monoclinic Hf₂VS₆ (space group #12), (010) in-plane biaxial strain of +3.6% by PBE+D3(BJ) => volume per atom 21.2 A^3/atom
cubic Na₂PtH₆ (space group #225) by GLLB-SC => calculated band gap E_g 5.97 eV
orthorhombic ordered TaW₀.₅Mo₀.₅C₂ (space group #38), (010) in-plane biaxial strain of +1.5% by PET-OMat-S (machine-learned potential) => E_strain 9.473 meV/atom, direction-averaged in-plane stress σ_ip (positive for tension) 9.118 GPa
rock-salt germanium monosulfide by optB88-vdW => E_form -0.43 eV per atom; vs experimental value: GeS (Pnma): formation enthalpy -0.358 eV/atom (298 K)
LuGa2AlO6 (space group Cm), +1.5% biaxial strain in the (001) plane by PET-OMAD-S (machine-learned potential) => volume per atom 11.7 A^3/atom
rhombohedral WHfCAl (space group #160), cell parameters taken from WTiCAl by MACE-MPA-0 (machine-learned potential) (remark: without LO-TO splitting) => highest Γ-point phonon frequency 586 cm⁻¹
B11 TiAg (space group P4/nmm), +1.5% biaxial strain in the (001) plane by DFT-PBEsol => electronic density of states near the Fermi level (within about 0.2 eV) 0.444 states/eV per atom
tetragonal TiVO₄ (space group #119) by PET-OMat-S (machine-learned potential) => lowest zone-centre optic mode frequency (negative when imaginary) 91.94 cm⁻¹
trigonal AgSb₂GaSe₅ (space group #156) by PBE+D3(BJ) => E_form -0.28 eV per atom
cubic Rh₃Ge (space group #221) by DFT-PBE => volume per atom 14.3 A^3/atom
monoclinic Ti₃PdSi₄ (space group #6) by DFT-PBE => calculated band gap E_g 0.00 eV
Hg2Cd2S3Se (space group P3m1) by PBE+D3 => single-crystal elastic constant C44 11.42 GPa, Voigt-Reuss-Hill Poisson ratio ν_VRH 0.383, longitudinal sound velocity v_l (polycrystalline) 3.400 km s⁻¹, transverse wave speed c_T in a polycrystalline solid 1.481 km s⁻¹, elastic-constant Debye temperature T_D 166.7 K
tetragonal K₃Co₂Cl₇ (space group #139) by DFT-HSE06 => total magnetic moment per atom 0.50 μB/atom
hexagonal W₃ReSe₈ (space group #187), P = 6 GPa by PBE+D3(BJ) => ΔV/V_0 -8.165 %
tetragonal LuSi₂TaO₈ (space group #82), (001) in-plane biaxial strain of +2.4% by DFT-PBE => lattice strain Δd/d_0 of the (001) planes -2.109 %
cubic BiFeTe₃ (space group #221) by PET-OMat-S (machine-learned potential) => Voigt–Reuss–Hill shear modulus 7.69 GPa, VRH-averaged elastic modulus E 22.03 GPa, single-crystal elastic constant C11 78.13 GPa, single-crystal elastic constant C12 43.08 GPa, single-crystal elastic constant C44 4.10 GPa, Voigt-Reuss-Hill Poisson ratio ν_VRH 0.433